First-principles data

bond-breaking step Si2H6* → SiH3SiH2* + H* on fluorine-precovered molybdenum (321), 10.8 F nm⁻², simulation cell of 1.11 nm² in the surface plane; harmonic transition-state theory on RPBE//rev-vdW-DF2 (remark: an adsorbed state may be short-lived; the saddle is mainly another motion than the bond's breaking); base-10 logarithm of the per-site reverse rate constant in s⁻¹ at 300 °C and unit coverages 8.0
*BH2N(C(CH3)(NCH3))(CH3) → *BHN(C(CH3)(NCH3))(CH3) + *H over Ru(10-11); harmonic transition-state theory on r2SCAN+rVV10//rev-vdW-DF2 (remark: the same calculation in rev-vdW-DF2 missed its lab check on barriers); base-10 logarithm of the per-site reverse rate constant in s⁻¹ at 300 °C and unit coverages 8.1; log10 of the reactive sticking coefficient at 300 °C 0.0
the reaction Al(dmap)I2* → Al(dmap)I* + I* on Al/Ni-terminated NiAl(110), dmap: 1-dimethylamino-2-propoxide; harmonic transition-state theory on rev-vdW-DF2 (remark: this method missed its lab check on barriers; the barrier may be too low, as DFT didn't follow the whole path); base-10 logarithm of the per-site reverse rate constant in s⁻¹ at 300 °C and unit coverages 6.3